First-principles data

germanium disulphide (space group Fdd2, No. 43) (uniaxial strain ε = +1.6% along [010]) was studied in r2SCAN, where its energy relative to the unstrained cell equals 1.303 meV/atom and its uniaxial stress, positive in tension equals 0.882 GPa.
Within LDA, In₂PbGeTe₂ (space group Cm, No. 8) (+3% (001) biaxial strain) is found to have an energy relative to the unstrained cell of 12.38 meV/atom and a mean in-plane stress, positive in tension of 1.915 GPa.
B3As2Sb (space group Imm2) (+2.4% biaxial strain in the (010) plane) was studied in r2SCAN, where its energy relative to the unstrained cell equals 16.59 meV/atom and its mean in-plane stress, positive in tension equals 7.081 GPa.
Within rigid-ion Morse (force field), dimagnesium silicate (space group P3̄m1, No. 164) (uniaxial strain ε = -1.2% along [11̄00]) is found to have an energy relative to the unstrained cell of 0.533 meV/atom and a uniaxial stress, positive in tension of -1.358 GPa.
Within r2SCAN, indium aluminum nitride (InAl₂N₃) (space group I4̄m2, No. 119) (+0.5% (001) biaxial strain) is found to have an energy relative to the unstrained cell of 0.368 meV/atom and a mean in-plane stress, positive in tension of 1.127 GPa.
Cu₂CdSiSe₄ (space group Pmn2₁, No. 31) (uniaxial strain ε = +1% along [010]) was studied in r2SCAN, where its energy relative to the unstrained cell equals 0.472 meV/atom and its uniaxial stress, positive in tension equals 0.677 GPa.
Within MACE-MPA-0+D3(BJ) (machine-learned potential), cesium lithium copper bromide (CsLiCu₂Br₄) (space group I222, No. 23) (uniaxial strain ε = +0.5% along [100]) is found to have an energy relative to the unstrained cell of 0.042 meV/atom and a uniaxial stress, positive in tension of 0.084 GPa.
aluminium nitride (space group F4̄3m, No. 216) (shear strain of +1.12% between the [110] and [001] directions) was studied in r2SCAN, where its energy relative to the unstrained cell equals 0.813 meV/atom and its shear stress equals 2.224 GPa.
hexagonal La2O3 (space group P-3m1) (-1% uniaxial strain along [1-100]) was studied in vdW-DF-cx, where its energy relative to the unstrained cell equals 0.568 meV/atom and its uniaxial stress, positive in tension equals -1.108 GPa.
Within PET-MAD-S 1.6 (machine-learned potential), MgAgAs-type TiPtGe (+1.5% (110) biaxial strain) is found to have an energy relative to the unstrained cell of 6.382 meV/atom and a mean in-plane stress, positive in tension of 3.792 GPa.
BeCdSeTe (space group Pmm2, No. 25) (uniaxial [001] strain of +1.5%, laterally clamped) was studied in rMS-RPBEl, where its energy relative to the unstrained cell equals 1.202 meV/atom and its uniaxial stress, positive in tension equals 1.196 GPa.
Within optB86b-vdW, Mg2Al2S3Te2 (space group P-3m1) (-1.6% biaxial strain in the (0001) plane) is found to have an energy relative to the unstrained cell of 4.496 meV/atom and a mean in-plane stress, positive in tension of -1.883 GPa.